| Formula | Symmetry | Case | Theory | Remark | Result |
|---|---|---|---|---|---|
| CoSi₂ | Fm-3m | CaF2 prototype, tensile axis ∥ [100], constant hydrostatic P = 4 GPa, other σij relaxed, σ = ε = 0 under pressure alone | PBEsol | not checked against measurements; in r2SCAN an instability sets in before the peak | ideal tensile strength (first peak of the true stress) 45.3 GPa; engineering tensile strain at the peak stress 57.5 % |
| iridium (111) surface with a quarter of its top-layer atoms replaced by zinc | - | - | r²SCAN+rVV10 | the program warned about an electronic state; the added element's arrangement is assumed | work function 5.35 eV |